Computed values

An In atom (bonded to 6 O; 3.51 Å from the defect) at an O vacancy holding one H (charge -1; as H on metal; the missing O was bonded to 2 Ga and 2 Zn; nearest metals Zn at 1.3 Å, Zn at 1.6 Å, Ga at 2.3 Å, In at 2.8 Å and Ga at 3.2 Å) in amorphous InGaZnO4 (cooled at 3 K/ps) was studied in r2SCAN (remark: such values missed their lab check, which had only other elements; a learned potential made the glass; it may ionize in a larger cell; metals trap two of the electrons, and in HSE06 such forms are almost never as stable as charge +1), where its ¹¹⁵In quadrupole coupling C_Q (eQV_zz/h) equals -226 MHz and its quadrupolar asymmetry parameter η$_Q$ equals 0.72.